Q: What does DFT (r2SCAN) give for TiCaSe2 (Pmmn) (remark: the magnetic order is undecided)?
A: The maximum local magnetic moment is 1.20 μ_B, the saturation magnetisation μ_0M_s is 0.00 T, the absolute DOS spin polarization at EF is 0.00 % and the energy by which FM order is favored over the best competing order is -63 meV per magnetic atom.

Q: What does DFT (r2SCAN) give for ScTiSi (P4/nmm) (remark: the magnetic order is undecided)?
A: The maximum local magnetic moment is 0.60 μ_B, the saturation magnetisation μ_0M_s is 0.11 T, the absolute DOS spin polarization at EF is 39 % and the energy by which FM order is favored over the best competing order is 0.8 meV per magnetic atom.

Q: What does r2SCAN+rVV10 give for Ga3CrTe6 (C2/m) (remark: the magnetic order is undecided)?
A: The maximum local magnetic moment is 3.17 μ_B, the saturation magnetisation μ_0M_s is 0.12 T and the energy by which FM order is favored over the best competing order is 0.0 meV per magnetic atom.

Q: What does DFT (r2SCAN) give for TiFeAl (Pnma)?
A: The maximum local magnetic moment is 2.48 μ_B, the saturation magnetisation μ_0M_s is 0.53 T, the absolute DOS spin polarization at EF is 11 % and the energy by which FM order is favored over the best competing order is 7 meV per magnetic atom.

Q: What does r2SCAN+rVV10 give for AlMn3As3 (P3m1) (remark: the magnetic order is undecided)?
A: The maximum local magnetic moment is 4.12 μ_B, the saturation magnetisation μ_0M_s is 0.00 T, the absolute DOS spin polarization at EF is 0.00 % and the energy by which FM order is favored over the best competing order is -306 meV per magnetic atom.

Task: estimate the DFT (r2SCAN) result for Cu3HfO5 (P-1).
Answer: maximum local magnetic moment 0.61 μ_B, saturation magnetisation μ_0M_s 0.00 T and energy by which FM order is favored over the best competing order -42 meV per magnetic atom

Task: estimate the DFT (r2SCAN) result for Nb4TiTe2S6 (P-1) (remark: the magnetic order is undecided).
Answer: maximum local magnetic moment 0.79 μ_B, saturation magnetisation μ_0M_s 0.04 T, absolute DOS spin polarization at EF 10 % and energy by which FM order is favored over the best competing order 0.0 meV per magnetic atom

Q: What does r2SCAN+rVV10 give for GaCrMoTe4 (P4/nmm) (remark: the magnetic order is undecided)?
A: The maximum local magnetic moment is 3.44 μ_B, the saturation magnetisation μ_0M_s is 0.00 T, the absolute DOS spin polarization at EF is 0.00 % and the energy by which FM order is favored over the best competing order is -1 meV per magnetic atom.

Q: What does DFT (r2SCAN) give for SrCu4O3 (Pmma)?
A: The maximum local magnetic moment is 0.51 μ_B, the saturation magnetisation μ_0M_s is 0.00 T, the absolute DOS spin polarization at EF is 0.00 % and the energy by which FM order is favored over the best competing order is -96 meV per magnetic atom.

Task: estimate the DFT (r2SCAN) result for Fe5Pd (P4/mmm) (remark: the magnetic order is undecided).
Answer: maximum local magnetic moment 3.15 μ_B, saturation magnetisation μ_0M_s 2.16 T, absolute DOS spin polarization at EF 64 % and energy by which FM order is favored over the best competing order 1 meV per magnetic atom

Q: What does DFT (r2SCAN) give for CuBa4N3 (P-1)?
A: The maximum local magnetic moment is 0.21 μ_B, the saturation magnetisation μ_0M_s is 0.00 T and the energy by which FM order is favored over the best competing order is -78 meV per magnetic atom.

Task: estimate the DFT (r2SCAN) result for VCrCoCaSe6 (P-1) (remark: the magnetic order is undecided).
Answer: maximum local magnetic moment 2.83 μ_B, saturation magnetisation μ_0M_s 0.25 T and absolute DOS spin polarization at EF 90 %

Q: What does DFT (r2SCAN) give for V2La2Ge3 (Cmmm)?
A: The maximum local magnetic moment is 0.51 μ_B, the saturation magnetisation μ_0M_s is 0.00 T, the absolute DOS spin polarization at EF is 0.00 % and the energy by which FM order is favored over the best competing order is -18 meV per magnetic atom.

Q: What does DFT (r2SCAN) give for WFe2Co9Ga4 (P4/mmm)?
A: The maximum local magnetic moment is 3.10 μ_B, the saturation magnetisation μ_0M_s is 1.15 T, the absolute DOS spin polarization at EF is 61 % and the energy by which FM order is favored over the best competing order is 48 meV per magnetic atom.

Q: What does DFT (r2SCAN) give for HfFeMnN3 (Pc)?
A: The maximum local magnetic moment is 3.50 μ_B and the saturation magnetisation μ_0M_s is 0.00 T.

Q: What does DFT (r2SCAN) give for GaSc2B2 (Pmmm) (remark: the magnetic order is undecided)?
A: The maximum local magnetic moment is 0.14 μ_B, the saturation magnetisation μ_0M_s is 0.00 T, the absolute DOS spin polarization at EF is 1 % and the energy by which FM order is favored over the best competing order is 1 meV per magnetic atom.

Task: estimate the DFT (r2SCAN) result for WTi2CoN5 (P-1).
Answer: maximum local magnetic moment 1.94 μ_B, saturation magnetisation μ_0M_s 0.00 T and energy by which FM order is favored over the best competing order -30 meV per magnetic atom

Task: estimate the r2SCAN+rVV10 result for AuSb2O6 (C2/m).
Answer: maximum local magnetic moment 0.50 μ_B, saturation magnetisation μ_0M_s 0.00 T and energy by which FM order is favored over the best competing order -51.6 meV per magnetic atom

Task: estimate the DFT (r2SCAN) result for Cu2Pd3Ni (P4/mmm) (remark: the magnetic order is undecided).
Answer: maximum local magnetic moment 1.11 μ_B

Q: What does r2SCAN+rVV10 give for ZnCo2 (P-3m1)?
A: The maximum local magnetic moment is 1.84 μ_B, the saturation magnetisation μ_0M_s is 0.00 T, the absolute DOS spin polarization at EF is 0.00 % and the energy by which FM order is favored over the best competing order is -9.6 meV per magnetic atom.

Q: What does DFT (r2SCAN) give for Co5Ge (P21/m)?
A: The maximum local magnetic moment is 1.95 μ_B, the saturation magnetisation μ_0M_s is 1.48 T, the absolute DOS spin polarization at EF is 61 % and the energy by which FM order is favored over the best competing order is 84 meV per magnetic atom.

Q: What does DFT (r2SCAN) give for Ba2V2Se5 (P-1) (remark: the magnetic order is undecided)?
A: The maximum local magnetic moment is 1.95 μ_B, the saturation magnetisation μ_0M_s is 0.14 T, the absolute DOS spin polarization at EF is 100 % and the energy by which FM order is favored over the best competing order is -7 meV per magnetic atom.

Q: What does DFT (r2SCAN) give for IrHfBa2O6 (Fm-3m)?
A: The maximum local magnetic moment is 0.45 μ_B, the saturation magnetisation μ_0M_s is 0.09 T, the absolute DOS spin polarization at EF is 100 % and the energy by which FM order is favored over the best competing order is 28 meV per magnetic atom.

Task: estimate the DFT (r2SCAN) result for Fe6W2Ta5 (R-3m).
Answer: maximum local magnetic moment 2.34 μ_B, saturation magnetisation μ_0M_s 0.00 T, absolute DOS spin polarization at EF 0.00 % and energy by which FM order is favored over the best competing order -44 meV per magnetic atom

Task: estimate the DFT (r2SCAN) result for YCa2P (P4/nmm) (remark: the magnetic order is undecided).
Answer: maximum local magnetic moment 0.04 μ_B, saturation magnetisation μ_0M_s 0.01 T and absolute DOS spin polarization at EF 6 %

Task: estimate the hybrid DFT (HSE06) result for Sc4V2O9 (P-3c1) (remark: the magnetic order is undecided).
Answer: maximum local magnetic moment 1.53 μ_B, saturation magnetisation μ_0M_s 0.00 T and energy by which FM order is favored over the best competing order -6 meV per magnetic atom

Task: estimate the r2SCAN+rVV10 result for ZrHfNi2S6 (P3m1).
Answer: maximum local magnetic moment 1.20 μ_B, saturation magnetisation μ_0M_s 0.01 T and absolute DOS spin polarization at EF 56 %

Task: estimate the r2SCAN+U result for SrMn7O8 (P21).
Answer: maximum local magnetic moment 4.02 μ_B, saturation magnetisation μ_0M_s 0.00 T and energy by which FM order is favored over the best competing order -137.7 meV per magnetic atom

Q: What does DFT (r2SCAN) give for Ti7Rb6Te14 (R-3) (remark: the magnetic order is undecided)?
A: The maximum local magnetic moment is 0.92 μ_B, the saturation magnetisation μ_0M_s is 0.08 T, the absolute DOS spin polarization at EF is 100 % and the energy by which FM order is favored over the best competing order is 0.0 meV per magnetic atom.

Task: estimate the r2SCAN+U result for BaCr2RuO6 (C2/m) (remark: the magnetic order is undecided).
Answer: maximum local magnetic moment 2.41 μ_B, saturation magnetisation μ_0M_s 0.40 T, absolute DOS spin polarization at EF 100 % and energy by which FM order is favored over the best competing order -28 meV per magnetic atom

Q: What does r2SCAN+rVV10 give for GaNiYS4 (Pnma)?
A: The maximum local magnetic moment is 1.46 μ_B, the saturation magnetisation μ_0M_s is 0.00 T and the energy by which FM order is favored over the best competing order is -3.9 meV per magnetic atom.

Q: What does DFT (r2SCAN) give for SnAlMn4Ge (P4mm) (remark: the magnetic order is undecided)?
A: The maximum local magnetic moment is 3.93 μ_B, the saturation magnetisation μ_0M_s is 0.06 T, the absolute DOS spin polarization at EF is 40 % and the energy by which FM order is favored over the best competing order is -76 meV per magnetic atom.